Calculated properties

With PET-OMat-S (machine-learned potential), we obtain for a (0001)-oriented surface of trigonal Te (space group P3121, #152) (t_film = 7.9 Å) an E_surf of 0.43 J/m².